First-principles data

1. NbPd₂Zr₃, (110)-oriented slab, approx. thickness: 10 Å, orientation: {110} (parent cubic basis): DFT-PBEsol density of states within about 0.2 eV of the Fermi level 1.359 states/eV per atom
2. CaGaNi₂ [P6₃/mmc], (10-10) facet, d_slab = 10.6 Å: DFT-r2SCAN work function 3.43 eV
3. AgCu2Zn3 [P4/mmm], (110) surface, 6.0 Å film: DFT-PBEsol theoretical band gap 0.00 eV
4. Ru2CuAl3 [P4/nmm], (100) surface, 6.3 Å film: HSE12s density of states within about 0.2 eV of the Fermi level 0.356 states/eV per atom